Simulation summary

MgZnO2 (Pmc21) with Hf on 12.5% of the Mg sites (2.6×10²¹ cm⁻³), ordered alloy, periodic array of neutral dopants, at the undoped r2SCAN lattice, site symmetry m, no spin-orbit coupling by TASK on r2SCAN geometries (remark: not checked against measurements; the host is distorted throughout the cell) => computed mean energy of the second-lowest impurity band in the gap (above the valence band edge) 3.38 eV, computed bottom of the second-lowest impurity band in the gap (above the valence band edge) 2.86 eV, computed top of the second-lowest impurity band in the gap (above the valence band edge) 3.57 eV, filling of the second-lowest impurity band in the gap 100 %, share on Hf of the second-lowest impurity band in the gap 16 %, share on Hf's neighbors of the second-lowest impurity band in the gap 17 %
heavily Se-doped In2O3 (Ia-3) with 3.12% substitution on the In sublattice (9.5×10²⁰ cm⁻³), charge-neutral periodic doping, site bonded to 6 oxygen atoms, cell fixed to the undoped r2SCAN lattice, dopant site symmetry 1, no spin-orbit interaction by LAK on r2SCAN geometries (remark: not checked against measurements; another form is close in energy, and other methods may prefer it) => computed mean energy of the second-lowest impurity band in the gap (above the valence band edge) 0.54 eV, computed bottom of the second-lowest impurity band in the gap (above the valence band edge) 0.40 eV, computed top of the second-lowest impurity band in the gap (above the valence band edge) 0.57 eV, filling of the second-lowest impurity band in the gap 100 %, share on Se of the second-lowest impurity band in the gap 15 %, share on Se's neighbors of the second-lowest impurity band in the gap 64 %
MgZnO2 (Pmc2₁) with 6.25% Sn substitution for Mg (1.3×10²¹ cm⁻³), ordered alloy, neutral dopants in a periodic supercell, undoped r2SCAN lattice parameters, without SOC by TASK on r2SCAN geometries (remark: not checked against measurements) => computed mean energy of the second-lowest impurity band in the gap (above the valence band edge) 1.62 eV, computed bottom of the second-lowest impurity band in the gap (above the valence band edge) 1.50 eV, computed top of the second-lowest impurity band in the gap (above the valence band edge) 1.65 eV, filling of the second-lowest impurity band in the gap 100 %, share on Sn of the second-lowest impurity band in the gap 29 %, share on Sn's neighbors of the second-lowest impurity band in the gap 56 %